compound, system, functional, remark, shortest bond length W-C [Å], longest bond length W-C [Å], bond length W-O (to the surface) [Å], height above the adsorbate-free surface's top heavy atom [Å]
"HfO₂(1̄11) (monoclinic, hydroxylated, 2.3 terminal OH nm⁻² + 2.3 bridging OH nm⁻²)", "W atom (in C5O5W; bonded to 5 C, and to O of the surface) of the adsorbed product of the step W(CO)6 → W(CO)5* + CO, surface concentration Γ = 0.76 nm⁻²", r²SCAN+rVV10, the product may have lower forms, 1.97, 2.07, 2.32, 1.5